[DFT (LDA)] Y3InP4 [Pm-3m], Y_{In}^{×} center, 32-atom cell, from the pure elements (remark: doubtful: it includes the strain energy of another functional's geometry): ΔEf = -3.69 eV
[SevenNet-l3i5 (machine-learned potential)] Sc2In3AlN6 [Pm], V_{N}^{×} center (next to 1 Al, 3 In and 2 Sc), 24-atom cell, from the pure elements: ΔEf = 1.87 eV
[DFT (LDA)] InGa7Se8 [P3m1], In_{Ga}^{×} center (site 7 of 7), 48-atom cell, from the pure elements (remark: doubtful: it includes the strain energy of another functional's geometry): ΔEf = 0.14 eV
[DFT (LDA)] Hf3ZrN4 [Cm], C_{i}^{×} center, 40-atom cell, from the pure elements (remark: doubtful: it includes the strain energy of another functional's geometry): ΔEf = 3.69 eV